hydroxylated α-Al<sub>2</sub>O<sub>3</sub>(0001) surface with 15.3 bridging OH groups per nm², surface O atom (bonded to 2 Al, and to Al of the adsorbate; 0.1 Å below the adsorbate-free surface's top heavy atom; one of 2 alike) beside the adsorbed product of the step O-H* + O-AlMe(OiPr)* → (O)2Al(OiPr)* + CH4 (earlier: AlMe2(OiPr) monomer binds at O-H and loses Me as CH4), coverage 0.73 per nm² by r²SCAN+rVV10 (remark: the product may have lower forms) => d<sub>min</sub>(O–Al) 1.78 Å, length of the longest oxygen–aluminum bond 1.87 Å, substrate–adsorbate bond distance d(O–Al) 1.72 Å
bare Al(111) surface, O atom (bonded to 3 Al of the surface; one of 2 alike) of the adsorbed product of the step O2 → O* + O* (O2 dissociates at its O-O bond), coverage 0.91 per nm² by r²SCAN+rVV10 (remark: the product may have lower forms) => d<sub>min</sub>(O_ads–Al_surf) 1.82 Å, length of the longest bond from oxygen to surface aluminum 1.84 Å, vertical distance above the highest heavy atom of the adsorbate-free surface 0.8 Å